Q: What does revTPSS give for InGa2AlO6 (R3, #146) (biaxially strained by +1.2% in the (0001) plane)?
A: The effective mass of electrons is 0.23 m_0.